Q: What does BEEF-vdW give for NiGe (I4/mmm)?
A: The heat of formation is -0.15 eV/atom.